Formula, Symmetry, Case, Functional, Density of states within about 0.4 eV of the Fermi energy [states/eV per atom]
Ba5TaN4F2, Cm, "P substituting for N (4-fold site), 1 in 12", r2SCAN meta-GGA, 0.237